{"formula": "ordered W0.5Mo0.5", "sg": "No. 12", "case": "neutral W-on-Mo antisite defect (next to 4 Mo and 4 W), 24-atom cell", "xc": "DFT (r2SCAN)", "mean outward shift of the defect site's first shell of neighbours [Å]": 0.001, "largest shift of a host atom [Å]": 0.002}
{"formula": "PtSTe", "sg": "No. 156", "case": "neutral vacant Pt site, 27-atom cell", "xc": "PBE+D3(BJ)", "mean outward shift of the defect site's first shell of neighbours [Å]": 0.192, "largest shift of a host atom [Å]": 0.458}
{"formula": "Al6Cu3Pt", "sg": "No. 156", "case": "neutral vacant Cu site (site 2 of 3), 30-atom cell", "xc": "DFT (r2SCAN)", "mean outward shift of the defect site's first shell of neighbours [Å]": -0.044, "largest shift of a host atom [Å]": 0.110}
{"formula": "SnSi2O6", "sg": "No. 5", "case": "neutral vacant O site (site 2 of 3), 36-atom cell", "xc": "DFT (PBEsol)", "mean outward shift of the defect site's first shell of neighbours [Å]": -0.249, "largest shift of a host atom [Å]": 0.546}
{"formula": "ordered Mg0.5Zn0.5O", "sg": "No. 160", "case": "neutral Mg-on-Zn antisite defect, 28-atom cell", "xc": "DFT (r2SCAN)", "mean outward shift of the defect site's first shell of neighbours [Å]": -0.011, "largest shift of a host atom [Å]": 0.013}
{"formula": "ordered Ge0.4Si0.6", "sg": "No. 8", "case": "neutral vacant Si site (next to 1 Ge and 3 Si), 30-atom cell", "xc": "DFT (PBEsol)", "mean outward shift of the defect site's first shell of neighbours [Å]": -0.538, "largest shift of a host atom [Å]": 2.135}
{"formula": "Mg2Cd4S3Se3", "sg": "No. 164", "case": "neutral vacant Mg site, 36-atom cell", "xc": "DFT (PBE)", "mean outward shift of the defect site's first shell of neighbours [Å]": 0.160, "largest shift of a host atom [Å]": 0.233}
{"formula": "SnGe2SiO8", "sg": "No. 35", "case": "neutral Sn-on-Ge antisite defect (site 2 of 2), 24-atom cell", "xc": "DFT (PBEsol)", "mean outward shift of the defect site's first shell of neighbours [Å]": 0.104, "largest shift of a host atom [Å]": 0.126}
{"formula": "B2NAs", "sg": "No. 115", "case": "neutral As-on-N antisite defect, 32-atom cell", "xc": "DFT (PBE)", "mean outward shift of the defect site's first shell of neighbours [Å]": 0.357, "largest shift of a host atom [Å]": 0.364}
{"formula": "ordered InSb0.25P0.75", "sg": "No. 215", "case": "neutral P-on-Sb antisite defect, 32-atom cell", "xc": "DFT (r2SCAN)", "mean outward shift of the defect site's first shell of neighbours [Å]": -0.183, "largest shift of a host atom [Å]": 0.183}
{"formula": "AgAuF4", "sg": "I4/mcm", "case": "neutral Ag vacancy, 24-atom cell", "xc": "DFT (r2SCAN)", "mean outward shift of the defect site's first shell of neighbours [Å]": 0.170, "largest shift of a host atom [Å]": 0.241}
{"formula": "Al5GaSb6", "sg": "No. 8", "case": "neutral vacant Sb site (site 4 of 6), 36-atom cell", "xc": "DFT (PBEsol)", "mean outward shift of the defect site's first shell of neighbours [Å]": -0.416, "largest shift of a host atom [Å]": 0.862}